Rb2K2I (P4/mmm) was studied in r2SCAN+rVV10, where its energy of formation equals -0.67 eV/atom.
Within r2SCAN+rVV10, Mg(ClO2)2 (C2/c) is found to have an energy of formation of -0.76 eV/atom.
Within DFT (r2SCAN), Pd2Cu3Hg4In (No. 123) is found to have an energy of formation of -0.05 eV/atom.
Sn2(SO4)F2 (No. 3) was studied in r2SCAN+rVV10, where its energy of formation equals -1.76 eV/atom.
BaPd2P2 (No. 123) was studied in r2SCAN+rVV10, where its energy of formation equals -0.90 eV/atom.
TiNbAl (No. 194) was studied in DFT (r2SCAN), where its energy of formation equals -0.38 eV/atom.
Within DFT (r2SCAN), Na3Cu3N2 (R32) is found to have an energy of formation of 0.01 eV/atom.
Within DFT (r2SCAN), RaCaPb2F8 (P4/mmm) is found to have an energy of formation of -3.32 eV/atom.
Th2CTe (R-3m) was studied in vdW-DF3-opt2, where its energy of formation equals -0.88 eV/atom.
Within DFT (r2SCAN), LaTcSiH (No. 129) is found to have an energy of formation of -0.67 eV/atom.
Within DFT-PBEsol, CaGeSi (I41md) is found to have an energy of formation of -0.42 eV/atom.
KCO2(NO3) (No. 38) was studied in DFT-PBEsol, where its energy of formation equals -1.17 eV/atom.
Within DFT (r2SCAN), Cs9Mo6Re5O40 (No. 1) (spin-restricted) is found to have an energy of formation of -2.11 eV/atom.
Na4WO5 (No. 2) was studied in hybrid DFT (HSE06), where its energy of formation equals -1.99 eV/atom.
Within DFT (r2SCAN), Ca3PN (No. 167) is found to have an energy of formation of -1.24 eV/atom.
Ni2AlSi3 (No. 115) was studied in DFT (r2SCAN), where its energy of formation equals -0.48 eV/atom.
YMg2Ni (No. 63) was studied in DFT (r2SCAN), where its energy of formation equals -0.22 eV/atom.
Mg2InB2 (P63/mmc) was studied in DFT (r2SCAN), where its energy of formation equals -0.14 eV/atom.
Within DFT (r2SCAN), Ca2As (No. 139) is found to have an energy of formation of -1.12 eV/atom.
MgCoGe (P4/nmm) was studied in r2SCAN+rVV10, where its energy of formation equals -0.21 eV/atom.
Zr2BN (R-3m) was studied in r2SCAN+rVV10, where its energy of formation equals -1.41 eV/atom.
Within DFT (r2SCAN), Tc3Ge7 (No. 63) (spin-restricted) is found to have an energy of formation of -0.14 eV/atom.
PrPtSb (P63mc) was studied in r2SCAN+rVV10, where its energy of formation equals -1.25 eV/atom.
Within DFT (r2SCAN), cubic perovskite BaPaO3 is found to have an energy of formation of -3.45 eV/atom.